Simulation summary

DFT (PBEsol) run on Co₂CaP₂(100) surface [I4/mmm, no. 139], 5.7 Å film finished: surface formation energy = 1.61 J/m^2
DFT (PBEsol) run on TiZrN₂(112̄0) surface [P6̄m2, no. 187], 7.6 Å film finished: surface formation energy = 2.80 J/m^2
DFT (PBE) run on Nb₂C(112̄0) surface [P3̄m1, no. 164], 12.5 Å film finished: surface formation energy = 2.98 J/m^2
PET-OMat-S (machine-learned potential) run on YCrO3 [Pnma], (001) surface, 5.2 Å film (remark: not the ground state) finished: surface formation energy = 1.50 J/m^2
MACE-MPA-0 (machine-learned potential) run on rock-salt ZrN(110) surface [Fm3̄m, no. 225], 11.4 Å film finished: surface formation energy = 2.41 J/m^2
DFT (r2SCAN) run on Ru2PtNi [Pmmm], (110) surface, 4.3 Å film finished: surface formation energy = 2.03 J/m^2
SevenNet-l3i5+D3(BJ) (machine-learned potential) run on ZnMg₄O₅(100) surface [C2/m, no. 12], 12.9 Å film finished: surface formation energy = 3.28 J/m^2
DFT (PBEsol) run on WHfC(112̄0) surface [P3m1, no. 156], 4.6 Å film finished: surface formation energy = 3.14 J/m^2